First-principles data

Al2O3/Mo(110) interface with a thin melt-quenched Al2O3 layer on bcc Mo, film areal density 49×10¹⁴ cm⁻², averaged over 2 structural models, A = 112 Å²; DFT (r2SCAN) (remark: a learned potential made the layer); avg. Mo-Al bond length, deposit–substrate 2.87 Å; avg. Mo-O bond length, deposit–substrate 2.16 Å